First-principles data

crystal, space group, functional, remark, highest phonon wavenumber at q = 0 (without LO–TO splitting) [cm⁻¹]
NiCuAg8, "Cmmm, orthorhombic", GGA-PBEsol, without LO-TO splitting, 211